rhombohedral ZnCdTe2 [R3m, No. 160] by G0W0 with spin-orbit coupling → calculated band gap 1.6 eV
Rb3InSb2 [Ibam] by r2SCAN meta-GGA → net magnetic moment 0.0 μB/atom